First-principles data

crystal	symmetry	functional	wavenumber ν̃ of the most intense IR line [1/cm]	integrated intensity of the strongest infrared absorption band [km/mol]	total infrared intensity [km/mol]	largest ω<sub>LO</sub> among the polar modes [1/cm]	lab value
SrLaAsS	R3m	r2SCAN+rVV10 and r2SCAN	145	866	1826	256	-
Cu<sub>6</sub>Zn<sub>3</sub>As<sub>4</sub>S<sub>12</sub>	R3	r2SCAN meta-GGA	253	1580	4928	382	-
Ba<sub>6</sub>Te<sub>3</sub>Se<sub>2</sub>S	C2/m	r2SCAN+rVV10 and r2SCAN	111	388	2423	192	-
Ca<sub>2</sub>Ta<sub>2</sub>O<sub>7</sub>	C2/m	r2SCAN meta-GGA	726	2241	9857	950	-
zincblende BePo	-	r2SCAN meta-GGA	426	743	743	459	-
Sr2BiTaO6	C2/m	r2SCAN meta-GGA	60	2074	15306	666	-
Sr<sub>2</sub>OsH<sub>6</sub>	Fm-3m	r2SCAN meta-GGA	1613	4605	5216	1667	-
CsDySiS<sub>4</sub>	P2<sub>1</sub>2<sub>1</sub>2<sub>1</sub>	r2SCAN+rVV10 and r2SCAN	501	401	2149	588	-
ZnCoGeO<sub>4</sub>	P4<sub>1</sub>22	r2SCAN+U and HSE06	416	830	4158	705	-
Nb2P4O15	P21	r2SCAN meta-GGA	1073	3702	23450	1317	-
spinel MnIn<sub>2</sub>O<sub>4</sub>	-	r2SCAN+U and HSE06	359	3293	4167	585	-
27H-SiC	-	r2SCAN meta-GGA	800	1564	2587	978	SiC (cubic, F-43m): zone-centre LO phonon = 972 cm⁻¹
MgZr(SO<sub>4</sub>)<sub>3</sub>	R3c	r2SCAN meta-GGA	956	5104	16794	1341	-
double perovskite Sr<sub>2</sub>TbRuO<sub>6</sub>	-	r2SCAN and HSE06	515	2136	12530	727	-
Ca<sub>4</sub>P<sub>2</sub>O	I4/mmm	r2SCAN meta-GGA	176	1473	5079	504	-
Ca<sub>2</sub>FeAl<sub>2</sub>Si<sub>3</sub>O<sub>12</sub>(OH)	P2<sub>1</sub>/m	r2SCAN+U and HSE06	929	1783	17680	3547	-
BaZnOTe	P6<sub>3</sub>mc	r2SCAN+rVV10 and r2SCAN	281	912	1772	579	-
CoMn3O8	R-3m	r2SCAN+U+rVV10 and HSE06	487	5615	11904	719	-
Na<sub>4</sub>Li<sub>5</sub>(BO<sub>3</sub>)<sub>3</sub>	C2/c	r2SCAN meta-GGA	1208	1564	10642	1367	-
Ca<sub>2</sub>Al<sub>2</sub>O<sub>5</sub>	Fmmm	r2SCAN meta-GGA	474	1042	6400	905	-
wadeite-type Rb<sub>2</sub>SnSi<sub>3</sub>O<sub>9</sub>	-	r2SCAN meta-GGA	960	2918	9983	1139	-
CaAgVO<sub>4</sub>	Pnma	r2SCAN meta-GGA	802	1298	5102	914	-
Ba<sub>5</sub>Hf<sub>4</sub>S<sub>13</sub>	I4/mmm	r2SCAN+rVV10 and r2SCAN	83	5977	20129	423	-
BaCu<sub>2</sub>ZrS<sub>4</sub>	I222	r2SCAN meta-GGA	345	590	2185	388	-
AgTaWO<sub>6</sub>	R3	r2SCAN meta-GGA	574	5721	19491	998	-
hexagonal Cs<sub>2</sub>NaGaF<sub>6</sub>	-	r2SCAN meta-GGA	452	450	1790	513	-
Ba<sub>3</sub>FeO<sub>4</sub>	R-3c	r2SCAN+U and HSE06	583	1247	4809	644	-
ZnSnAsP	I2<sub>1</sub>2<sub>1</sub>2<sub>1</sub>	r2SCAN meta-GGA	315	205	959	335	-
Cs<sub>2</sub>Fe<sub>2</sub>P<sub>3</sub>O<sub>8</sub>F<sub>7</sub>	Aea2	r2SCAN+U and HSE06	1136	2325	12557	1314	-
gamma-In<sub>2</sub>Se<sub>3</sub>	-	r2SCAN+rVV10 and r2SCAN	209	219	945	241	-
Mg2Cr2O7	P-1	r2SCAN+U and HSE06	813	1038	7781	1065	-
Ba<sub>4</sub>MgSi<sub>2</sub>N<sub>6</sub>	Fddd	r2SCAN meta-GGA	808	2916	13871	885	-